DFT results

We ran r2SCAN+rVV10 with HSE06 band edges on orthorhombic Bi₂GeO₅ (110) contacted by orthorhombic PdSi (111) (remark: this method failed a lab check: a barrier's change between two metals on one substrate) and found that its n-type barrier height is 0.42 eV.

When Tb in contact with AlGaAs₂ (001) is calculated with r2SCAN with HSE06 band edges (remark: this method failed a lab check: a barrier's change between two contacts on one III–V crystal; this method failed a lab check: a barrier's change between two nitrides or other such compounds on Si or Ge; 4f levels left out), the n-type barrier height is 0.36 eV.

We ran r2SCAN+rVV10 with HSE06 band edges on cubic AlP (110) contacted by orthorhombic Mo₂C (010) (remark: this method failed a lab check: a barrier's change between two metals on one substrate) and found that its n-type barrier height is 0.79 eV and its p-type barrier height is 1.48 eV.

When monolayer Bi₂Te₃ on an In (101) electrode is calculated with r2SCAN+rVV10 with HSE06 band edges (remark: this method failed a lab check: a barrier's change between two contacts, against spectra), the n-type barrier height is -0.915 eV and the p-type barrier height is 1.353 eV.

When YRh₅ in contact with CdSe (0001̄) is calculated with r2SCAN with HSE06 band edges (remark: this method failed its lab check), the n-type barrier height is 0.01 eV.

We ran r2SCAN+rVV10 with HSE06 band edges on orthorhombic Bi₂GeO₅ (110) contacted by orthorhombic Ru₄Si₃ (001) (remark: this method failed a lab check: a barrier's change between two metals on one substrate) and found that its n-type barrier height is 0.33 eV.

We ran r2SCAN+rVV10 with HSE06 band edges on Pm-3m HoTl(110) on Pnma BiF3(010) (remark: this method failed a lab check: a barrier's change between two metals on one substrate; 4f levels left out) and found that its n-type barrier height is 0.06 eV.

We ran r2SCAN+rVV10 with HSE06 band edges on the interface between Pd (001) and SiO₂ (001) (α-cristobalite structure) and found that its n-type barrier height is 2.66 eV. In the lab, Pd on SiO2 (amorphous) shows a Schottky barrier for electrons of 4.2 eV (film).